Simulation summary

Within LDA, rhombohedral B2CS in #160 (at 1.5 GPa) is found to have a volume of 9 Å³ per atom.

Within PET-OMat-S (machine-learned potential), monoclinic SnSiGe2 in #8 is found to have a volume of 26 Å³ per atom.